With RPBE on rescaled r2SCAN geometries, we obtain for a free-standing (111) nanofilm (thickness 1.53 nm) of cobalt disilicide in Fm-3m (atomic layers: 15, termination: Si on Co (both surfaces), as-cut outer layer spacing: 0.77 Å) a density of states at the Fermi level of 0.489 states/(eV atom).
Calculations on a freestanding nanowire (growth direction [110], diameter 0.81 nm) of nickel disilicide in Fm-3m (15 atoms/cell, cell formula Ni5Si10) with RPBE on rescaled r2SCAN geometries (remark: run without spin, though it may be magnetic) yield a density of states at the Fermi level of 0.688 states/(eV atom).
Calculations on a freestanding nanowire (growth direction [100], diameter 1.06 nm) of rhodium silicide in P2_13 (32 atoms/cell, cell formula Rh16Si16) with r²SCAN yield a density of states at the Fermi level of 0.284 states/(eV atom).
Calculations on a free-standing (111) nanofilm (thickness 2.2 nm) of rhodium metal in Fm-3m (number of atomic layers N = 10) with PBEsol + non-self-consistent spin-orbit coupling on rescaled r2SCAN geometries (remark: functionals differ widely on its moments) yield a density of states at the Fermi level of 1.42 states/(eV atom).
With PBEsol + non-self-consistent spin-orbit coupling on rescaled r2SCAN geometries, we obtain for a free-standing 0.7 nm thick (110) film of Ta in Im-3m (3 atomic layers, with 6.5 Cl atoms/nm² adsorbed in an ordered layer on the top face) a N(E_F) per atom of the conductor of 1.12 states/(eV atom).
Calculations on a free-standing (100) nanofilm (thickness 0.77 nm) of iridium in Fm-3m (4 atomic planes, ordered array of 6.7 N adatoms per nm² on the upper surface) with r²SCAN yield a N(E_F) per atom of the conductor of 0.959 states/(eV atom).
Calculations on a freestanding nanowire (growth direction [110], diameter 0.6 nm) of tantalum arsenide in I4_1md (8 atoms/cell, cell formula Ta4As4) with PBEsol + non-self-consistent spin-orbit coupling on rescaled r2SCAN geometries (remark: partly reconstructed from the ideal cut) yield a density of states at the Fermi level of 0.363 states/(eV atom).
Calculations on a free-standing 0.48 nm diameter [100] nanowire of Mo3Si in Pm-3n (6 atoms per repeat, as Mo4Si2) with r²SCAN yield a broadened density of states at the Fermi level (E_F in the band gap) of 0.0067 states/(eV atom).
With r2SCAN on PBEsol geometries, we obtain for randomly distributed substitutional Ni on Si sites in dinickel silicide in Pnma (concentration 36% on the silicon sublattice, 12.0 per 100 sites overall) (remark: a cell changed shape, which a film might not allow) a density of states at the Fermi level of 0.82 states/(eV atom).
Calculations on a freestanding nanowire (growth direction [10-10], diameter 0.97 nm) of tungsten carbide in P-6m2 (36 atoms/cell, cell formula W18C18) with PBEsol + non-self-consistent spin-orbit coupling on rescaled r2SCAN geometries (remark: a slightly lower magnetic state may exist) yield a density of states at the Fermi level of 0.523 states/(eV atom).
Calculations on Cu65C35 (amorphous) (liquid-quenched) with r2SCAN on PBEsol geometries (remark: some light atoms bonded to each other; not fully relaxed; a learned potential made the glass) yield a N(E_F) of 0.19 states/(eV atom).
Calculations on a free-standing (111) nanofilm (thickness 0.9 nm) of platinum in Fm-3m (number of atomic layers N = 4) with PBEsol yield a density of states at the Fermi level of 2.24 states/(eV atom).
With RPBE on rescaled r2SCAN geometries, we obtain for a free-standing (0001) nanofilm (thickness 0.43 nm) of tantalum nitride in P-6m2 (3-layer slab, Ta-terminated on both sides) (remark: functionals differ widely on its moments) a density of states at the Fermi level of 1.12 states/(eV atom).
Calculations on a freestanding nanowire (growth direction [2-1-10], diameter 1.21 nm) of ruthenium in P6_3/mmc (23 atoms per unit cell) with PBEsol + non-self-consistent spin-orbit coupling on rescaled r2SCAN geometries (remark: functionals differ widely on its moments; its moments gain little, and may vanish with more k-points) yield a density of states at the Fermi level of 1.22 states/(eV atom).
Calculations on antisite mixing between the sublattices of Al1 Cu1 in C2/m (long-range order parameter S = 0.76, with 1 fully ordered and 0 fully disordered) with LDA on PBEsol geometries yield a density of states at the Fermi level of 0.22 states/(eV atom) and a total energy per atom referenced to the perfect lattice of 0.077 eV per atom.
Calculations on a free-standing 1.73 nm thick (100) film of Co in Fm-3m (10 atomic layers) with RPBE on rescaled PBEsol geometries yield a density of states at the Fermi level of 1.22 states/(eV atom).
With PBEsol, we obtain for randomly distributed substitutional Cu on Ru sites in ruthenium aluminide in Pm-3m (concentration 24% on the ruthenium sublattice, 11.8 per 100 sites overall) a density of states at the Fermi level of 0.40 states/(eV atom).
With r²SCAN, we obtain for a free-standing (010) nanofilm (thickness 0.91 nm) of titanium monosilicide in Pnma (number of atomic layers N = 5) a density of states at the Fermi level of 0.286 states/(eV atom).
Calculations on a free-standing (110) nanofilm (thickness 0.67 nm) of molybdenum in Im-3m (3 atomic planes, ordered array of 7.1 N adatoms per nm² on the upper surface) with r²SCAN yield a N(E_F) per atom of the conductor of 0.630 states/(eV atom).
With PBEsol on rescaled r2SCAN geometries, we obtain for a free-standing (0001) nanofilm (thickness 0.44 nm) of tantalum disilicide in P6_222 (number of atomic layers N = 2) a density of states at the Fermi level of 0.575 states/(eV atom).
With RPBE on rescaled PBEsol geometries, we obtain for a freestanding nanowire (growth direction [100], diameter 1.74 nm) of cobalt aluminide in Pm-3m (60 atoms/cell, cell formula Al30Co30) (remark: another spin state competes) a density of states at the Fermi level of 0.507 states/(eV atom).
Calculations on NiSi (amorphous) (liquid-quenched) with PBEsol (remark: a learned potential made the glass) yield a N(E_F) of 0.34 states/(eV atom) and an energy above the Pnma crystal of 0.167 eV/atom.
With PBEsol on rescaled r2SCAN geometries, we obtain for a free-standing 0.61 nm diameter [110] nanowire of NbAs in I41md (8 atoms per repeat, as Nb4As4) (remark: partly reconstructed from the ideal cut) a density of states at the Fermi level of 0.318 states/(eV atom).
Calculations on a free-standing 1.29 nm thick (100) film of NiAl in Pm-3m (9 atomic layers, both faces Al-terminated) with PBEsol on rescaled r2SCAN geometries yield a density of states at the Fermi level of 0.481 states/(eV atom).